Simulation summary

Q: What does LDA give for bismuth substituting for sulfur (site 2 of 3) in monoclinic Mg<sub>2</sub>Cd<sub>3</sub>S<sub>3</sub>Te<sub>2</sub> in Cm (1 of 9 replaced) (remark: doubtful: it includes the strain energy of another functional's geometry)?
A: The substitution energy is 2.48 eV.

Task: estimate the r²SCAN result for a neutral Pt vacancy in MnPtCu2 in P4/mmm (32-atom cell).
Answer: density of states within about 0.4 eV of the Fermi level 0.298 states/eV per atom, spin polarisation near the Fermi level -17.17 %, net spin moment of the cell 36.99 μB and largest spin moment on one atom 4.202 μB

Q: What does r²SCAN give for triclinic Ca<sub>4</sub>Ni<sub>4</sub>OF<sub>23</sub> in P1?
A: The lattice constant a is 7.429 Å, the lattice constant b is 7.447 Å and the lattice constant c is 7.473 Å.

Task: estimate the r²SCAN result for rhombohedral YPt<sub>4</sub>GaAl<sub>2</sub> in R-3m.
Answer: density of states within about 0.4 eV of the Fermi level 0.213 states/eV per atom

Q: What does GGA-PBEsol give for monoclinic NiAl<sub>2</sub> (100) in C2/m (6.4-Å-thick slab)?
A: The surface energy is 1.20 J/m2.

Q: What does r²SCAN0 give for scheelite LiYF<sub>4</sub>?
A: The theoretical widest gap near the Fermi level is 11.54 eV and the theoretical gap between filled and empty levels is 11.54 eV.
In experiments on it, the band gap is 10.0 eV (scheelite).

Q: What does MS1 give for the (001) surface of AgCu4 in C2/m (4.1 Å film)?
A: The density of states within about 0.2 eV of the Fermi level is 0.298 states/eV per atom.

Task: estimate the SevenNet-0 (machine-learned potential) result for orthorhombic In<sub>2</sub>BPAs<sub>2</sub> in Imm2 (remark: doubtful: it relaxed to a cell whose proportions differ from the given one's by over 8%; without LO-TO splitting).
Answer: top optical phonon 628 cm-1

Q: What does HSE give for a neutral vacancy on the fluorine sublattice (site 2 of 3) in a sheet of AuCoF<sub>6</sub> (calculated in a cell of 32 atoms) (remark: doubtful)?
A: The electron affinity is 7.36 eV.

Q: What does HSE give for monoclinic Sr<sub>2</sub>CuP<sub>2</sub>O<sub>8</sub> (001) in C2/m (6.3-Å-thick slab) (remark: not the ground state)?
A: The electron affinity is 3.47 eV.

Task: estimate the r²SCAN result for orthorhombic Hf<sub>5</sub>VAg<sub>4</sub> in Cmmm.
Answer: mean distance from Hf to its 8 nearest neighbours 2.956 Å

Q: What does LDA give for a neutral vacancy on the oxygen sublattice in rhombohedral Cs<sub>2</sub>Sn<sub>2</sub>O<sub>3</sub> in R-3m (vs. pure elements, 28 atoms/cell) (remark: doubtful: it includes the strain energy of another functional's geometry)?
A: The defect formation energy is 4.08 eV.